Computed values

Formula & Case & Method & Remark & G$_{rel}$ of intermediate 2 (adduct, 25 °C, reference: reactants at infinite separation) [kJ mol⁻¹] & Free energy of the product complex with respect to the isolated reactants at 25 °C [kJ mol⁻¹] \\
\hline
aqueous-phase scission of the silicon–oxygen bond in SiF$_{3}$-OSi(OH)F$_{2}$ (a molecular model for SiO$_{2}$) by H$_{3}$PO$_{4}$ & with 3 extra explicit water molecules and 1 M etchant, via an associative route & PBE0-D3(BJ)/SMD//B3LYP-D4 & this method missed its lab check & 11.3 & 16.3 \\